When cubic RbGeI3 is calculated with r²SCAN+rVV10, the magnetization M is 0.00 μ_B/atom.
When SrW4O12 [Im-3m] is calculated with DFT (PBEsol), the magnetization M is 0.00 μ_B/atom.
When Ti3CBi [Cmcm] is calculated with r²SCAN+rVV10, the magnetization M is 0.00 μ_B/atom.
We ran B3LYP on NaCd11(CN2)12 [C2/m] and found that its magnetization M is 0.00 μ_B/atom.